Simulation summary

MgAl2TeS6 (C2/c) by r²SCAN shifted to the HSE06 gap → refractive index along the b axis at 589 nm 2.83, RI (589 nm, ⊥ bc plane) 2.99, index of refraction for c-polarized light (589 nm) 3.06
Sc2V4O9 (scandium vanadium oxide) (P2/c) by r²SCAN+U shifted to the HSE06 gap → refractive index along the b axis at 589 nm 2.34, refractive index n for 589 nm light polarised at 14° to the c axis 2.43, refractive index at 589 nm for light polarized at 46° to a 2.47
Li2Ag3PuO6 (lithium silver plutonium oxide) (C2/m) by r²SCAN shifted to the HSE06 gap → n (E ∥ a, λ = 589 nm) 3.21, refractive index along the b axis at 589 nm 3.27, refractive index along c* at a wavelength of 589 nm 3.76
AgSn(SO4)2 (R-3) by r²SCAN shifted to the HSE06 gap → no(589 nm) 1.92, index of refraction for c-polarized light (589 nm) 1.93
MnCrVO4 (manganese chromium vanadium oxide) (Imma) by r²SCAN+U shifted to the HSE06 gap → n (E ∥ a, λ = 589 nm) 2.30, refractive index along the b axis at 589 nm 2.15, index of refraction for c-polarized light (589 nm) 2.12
Na2Si3P3 (C2/m) by r²SCAN shifted to the HSE06 gap → refractive index n for 589 nm light polarised at 31° to the c axis 2.98, refractive index at 589 nm for light polarized at 35° to a 3.11, refractive index along the b axis at 589 nm 3.35
NaCdCrCl6 (P-31c) by r²SCAN+U+rVV10 shifted to the HSE06 gap → no(589 nm) 1.88, index of refraction for c-polarized light (589 nm) 1.85
Co(VO)2(PO4)2 (P21/c) by r²SCAN+U shifted to the HSE06 gap → refractive index along the b axis at 589 nm 1.86, refractive index at 589 nm for light polarized at 16° to a 1.87, refractive index n for 589 nm light polarised at 16° to the c axis 2.12
Rb6Si10O23 (Amm2) by r²SCAN shifted to the HSE06 gap → n (E ∥ a, λ = 589 nm) 1.54, refractive index along the b axis at 589 nm 1.55, index of refraction for c-polarized light (589 nm) 1.55
KLiCeBr6 (P-31c) by r²SCAN+rVV10 shifted to the HSE06 gap → no(589 nm) 2.02, index of refraction for c-polarized light (589 nm) 1.97
La2NiO4 (lanthanum nickel oxide) (Cmce) by r²SCAN+U shifted to the HSE06 gap → n (E ∥ a, λ = 589 nm) 2.15, refractive index along the b axis at 589 nm 2.23, index of refraction for c-polarized light (589 nm) 2.18
TlPbNpCl6 (thallium lead neptunium chloride) (P-31c) by r²SCAN+rVV10 shifted to the HSE06 gap → no(589 nm) 1.86, index of refraction for c-polarized light (589 nm) 1.80
C6H6N2O2 (P21/c) by r²SCAN+rVV10 shifted to the HSE06 gap → index of refraction for c-polarized light (589 nm) 1.84, refractive index along the b axis at 589 nm 2.22, RI (589 nm, ⊥ bc plane) 2.85
RbBiBr4 (rubidium bismuth bromide) (C2/c) by r²SCAN shifted to the HSE06 gap+SOC → refractive index at 589 nm for light polarized at 27° to a 2.15, refractive index along the b axis at 589 nm 2.19, refractive index n for 589 nm light polarised at 45° to the c axis 2.20
RaYbF5 (radium ytterbium fluoride) (C2/c) by r²SCAN shifted to the HSE06 gap → refractive index at 589 nm for light polarized at 29° to a 1.49, refractive index n for 589 nm light polarised at 31° to the c axis 1.50, refractive index along the b axis at 589 nm 1.50
ZnNiO2 (zinc nickel oxide) (R-3m) by r²SCAN+U shifted to the HSE06 gap → no(589 nm) 2.17, index of refraction for c-polarized light (589 nm) 2.19
C16H16Cl2N4O6 (P-1) by r²SCAN+rVV10 shifted to the HSE06 gap → refractive index at 589 nm for light polarized at 37° to a 1.58, refractive index n at 27° from [010] (λ = 589 nm) 1.84, refractive index n for 589 nm light polarised at 44° to the c axis 2.02
Cs2FeVS4 (Fddd) by r²SCAN+rVV10 shifted to the HSE06 gap → n (E ∥ a, λ = 589 nm) 2.78, refractive index along the b axis at 589 nm 2.15, index of refraction for c-polarized light (589 nm) 2.11
Na2O2·8H2O (C2/c) by r²SCAN+rVV10 shifted to the HSE06 gap → refractive index along the b axis at 589 nm 1.47, refractive index at 589 nm for light polarized at 47° to a 1.48, refractive index n for 589 nm light polarised at 19° to the c axis 1.48
K3VO3S (P21/m) by r²SCAN shifted to the HSE06 gap → refractive index along the b axis at 589 nm 1.82, refractive index n for 589 nm light polarised at 47° to the c axis 1.83, refractive index at 589 nm for light polarized at 33° to a 1.94
La3GdO4Cl4 (Pmm2) by r²SCAN shifted to the HSE06 gap → n (E ∥ a, λ = 589 nm) 2.01, refractive index along the b axis at 589 nm 2.01, index of refraction for c-polarized light (589 nm) 1.97
CsNiInCl6 (cesium nickel indium chloride) (P312) by r²SCAN+U+rVV10 shifted to the HSE06 gap → no(589 nm) 1.72, index of refraction for c-polarized light (589 nm) 1.71
LiTiF5 (lithium titanium fluoride) (C2/c) by r²SCAN shifted to the HSE06 gap → index of refraction for c-polarized light (589 nm) 1.48, refractive index along the b axis at 589 nm 1.57, RI (589 nm, ⊥ bc plane) 1.58
ZrHSeI (R3m) by r²SCAN+rVV10 shifted to the HSE06 gap → no(589 nm) 3.26, index of refraction for c-polarized light (589 nm) 3.02
CrTiNbO6 (chromium titanium niobium oxide) (P42nm) by r²SCAN+U shifted to the HSE06 gap → no(589 nm) 2.40, index of refraction for c-polarized light (589 nm) 2.56
C10H18MnN2O8 (P21/c) by r²SCAN+rVV10 shifted to the HSE06 gap → refractive index at 589 nm for light polarized at 47° to a 1.53, refractive index along the b axis at 589 nm 1.71, refractive index n for 589 nm light polarised at 22° to the c axis 1.71
KNbS3 (P21/m) by r²SCAN+rVV10 shifted to the HSE06 gap → refractive index along the b axis at 589 nm 2.88, refractive index (589 nm, nearly ⊥ ab plane) 2.70, refractive index at 589 nm for light polarized at 3° to a 2.83
C12H11Br2NO2 (P-1) by r²SCAN+rVV10 shifted to the HSE06 gap → refractive index at 589 nm for light polarized at 22° to a 1.59, principal refractive index at 589 nm approximately along b* 1.92, refractive index n for 589 nm light polarised at 14° to the c axis 2.51
BaGa2Si2O8 (P21/c) by r²SCAN shifted to the HSE06 gap → refractive index n for 589 nm light polarised at 16° to the c axis 1.62, refractive index at 589 nm for light polarized at 16° to a 1.63, refractive index along the b axis at 589 nm 1.63
TeO2 (P-1) by r²SCAN shifted to the HSE06 gap → refractive index at 589 nm for light polarized at 25° to a 2.05, refractive index n at 25° from [010] (λ = 589 nm) 2.30, refractive index n for 589 nm light polarised at 54° to the c axis 2.34
C9H12BrNO3S (P-1) by r²SCAN+rVV10 shifted to the HSE06 gap → refractive index n for 589 nm light polarised at 37° to the c axis 1.67, refractive index at 589 nm for light polarized at 61° to a 1.70, refractive index n at 32° from [010] (λ = 589 nm) 1.74
CsRbRhF6 (cesium rubidium rhodium fluoride) (P3m1) by r²SCAN shifted to the HSE06 gap → no(589 nm) 1.68, index of refraction for c-polarized light (589 nm) 1.63